Computed values

Within HSE06, an O vacancy with 2 N in place of 2 O beside it near the interface of amorphous SiO2 on amorphous InGaZnO4 (z = 1.6 Å into amorphous SiO2, with z = 0 at interface 1) (remark: one site in one model; this method missed its lab check) is found to have an isotropic N-14 hyperfine coupling of the atom with the most spin (charge state +3) of 36.0 MHz.